Calculations on Be3NbN3 in P-3m1 with HSE06 yield a calculated energy band gap of 0.35 eV.

Calculations on Cs2 Pb1 Sn3 Sr1 in No. 11 with HSE06 yield a calculated energy band gap of 1.21 eV.